* Ga5Al3Se7S (No. 156), P = 0.5 GPa: r2SCAN+D3(BJ) calculated bandgap energy 1.20 eV
* MoRh (Amm2): HSE06 calculated bandgap energy 0.00 eV; vs experiment: MoRh (phase not stated): band gap 0 eV (a metal, no gap)
* Mn2Fe5Zn (No. 139): HSE12 (remark: doubtful: it relaxed to a cell whose proportions differ from the given one's by over 8%) calculated bandgap energy 0.00 eV
* PdAuAl2 (P-3m1): HSE03 calculated bandgap energy 0.00 eV
* LaLu2TaO7 (No. 63), biaxial ε∥ = -0.75%, (001) plane: r2SCAN calculated bandgap energy 3.96 eV
* LaCu3Al2 (No. 191): HSE12s calculated bandgap energy 0.00 eV
* TiNi2Ga (No. 123), biaxial ε∥ = +1.6%, (001) plane: optB86b-vdW calculated bandgap energy 0.00 eV
* Na2PbBr4 (C2/m): vdW-DF3-opt2 calculated bandgap energy 2.79 eV
* Pb2ZrSnO6 (No. 6), biaxial ε∥ = +1.5%, (001) plane: mBJ calculated bandgap energy 3.37 eV
* Ta2WFe (No. 123), without spin polarization: HISS calculated bandgap energy 0.00 eV
* HfZrTa4Mo2C6 (Pm): HSE12s calculated bandgap energy 0.00 eV
* Ti3Pt4Bi4 (No. 121), biaxial ε∥ = -1%, (100) plane: GW (G₀W₀@HSE06) calculated bandgap energy 0.72 eV
* SiBr4 (I-43m): rev-vdW-DF2 calculated bandgap energy 3.76 eV
* Gd3Pb7 (No. 65), using the Gd3Sn7 cell parameters: PBEsol calculated bandgap energy 0.00 eV
* C10H12N2 (No. 9): GW (G₀W₀@r2SCAN) calculated bandgap energy 5.05 eV
* AlIn3Br12 (No. 5), biaxial ε∥ = +0.8%, (100) plane: GAM calculated bandgap energy 2.63 eV
* Sn2H2Cl4 (No. 14), (001) biaxial strain, ε∥ = +2%, ε⊥ = 0: vdW-DF3-opt1 calculated bandgap energy 3.16 eV
* Ni3Ge (No. 74), using the Pt3Ge cell parameters: HSE06 calculated bandgap energy 0.00 eV
* C4H10N2O2 (No. 62): rVV10 calculated bandgap energy 4.18 eV
* SrPbTeO6 (No. 149): DD-PBE0 calculated bandgap energy 4.10 eV
* Ca2MnBiO6 (No. 12), -1.6% uniaxial strain parallel to [010]: HSE06 calculated bandgap energy 0.00 eV
* Sc4P3Bi (No. 221), using the Y4P3Bi cell parameters: HSE06 calculated bandgap energy 0.00 eV
* As (No. 166): HSE03 calculated bandgap energy 0.00 eV; vs experiment: As (grey amorphous): band gap 1.2 eV (300 K)
* Ag4InGa (No. 63): HSE12s calculated bandgap energy 0.00 eV